First-principles data

Formula & Symmetry & System & Theory & Remark & Result & measured \\
\hline
Zr7TiSi8 & Cm, No. 8 & - & PET-OMAD-S (machine-learned potential) & - & ΔEf -1.00 eV per atom & - \\
Ru4Pd5 & I4/mmm & - & SevenNet-l3i5 (machine-learned potential) & - & elastic stiffness c44 79.69 GPa; isotropic Poisson ratio (VRH) 0.363; polycrystalline longitudinal sound velocity 4.880 km/s; S-wave velocity of the polycrystalline material 2.263 km/s; ΘD (elastic) 308.7 K & - \\
W5Al2CN2 & R-3m & - & r2SCAN+SOC & - & density of states within about 0.2 eV of the Fermi energy 0.590 states/eV per atom & - \\
SrLaCu2Ge12 & I4/mmm, No. 139 & - & PET-OMAD-S (machine-learned potential) & - & ΔEf -0.10 eV per atom & - \\
BeHg3STe3 & R3m, No. 160 & - & HSE06 hybrid DFT & doubtful: it includes the strain energy of another functional's geometry & ΔEf -0.24 eV per atom & - \\
Mo5Ir & Amm2, No. 38 & - & HSE06 hybrid DFT & - & theoretical energy band gap 0.00 eV & - \\
USb & P63/mmc & started as wurtzite & PBEsol+SOC & - & density of states within about 0.2 eV of the Fermi energy 3.714 states/eV per atom; highest spin magnetic moment among all atomic sites 2.237 μB; maximum absolute m_orb over all atomic sites 3.745 μB; energy difference ΔE vs. the rock salt (B1) structure 518.9 meV per atom & USb (phase not stated): ordered moment = 2.78 μB (for U, 78 K, neutron diffraction) \\
Bi5SiS5 & C2/m, No. 12 & - & r2SCAN meta-GGA & - & density of states within about 0.4 eV of the Fermi energy 0.364 states/eV per atom & - \\
MgMnRh2 & Fm-3m, No. 225 & - & BLYP & not the ground state & net magnetization 0.99 μ_B/atom & - \\
FeRh2Ge & Fm-3m, No. 225 & - & DFT-LDA & - & average volume per atom 12.9 Å³ per atom & - \\
lead zirconate (PbZrO3) & Amm2, No. 38 & +0.75% [001] uniaxial strain & AK13 & - & hole effective mass (harmonic mean over directions) 0.779 m0 & - \\
CdSnSTe & P4/mmm & at 2 GPa & revTPSS & - & density of states within about 0.2 eV of the Fermi energy 0.168 states/eV per atom; Fermi-surface average of vF 7.624 10⁵ m/s & - \\
Cd4HgZnSe6 & P3m1 & - & PET-OMAD-S (machine-learned potential) & without LO-TO splitting & maximum zone-center phonon frequency (no LO-TO splitting) 217 1/cm & - \\
BeTl2GeTe4 & I-42m, No. 121 & ordered, space group I-42m, 33% unlike pairs & PBEsol+D3(BJ) & doubtful: it includes the strain energy of another functional's geometry & ΔEf -0.09 eV per atom & - \\
Hf2VGe2 & P4/mbm, No. 127 & - & SG4 & - & average volume per atom 16.8 Å³ per atom & - \\
Rb2CaBr4 & I4/mmm, No. 139 & - & DFT (PBEsol) & - & average high-frequency dielectric constant 2.793; n_avg (long-wavelength limit, mean over directions) 1.671; birefringence (ne − no) -0.004 & - \\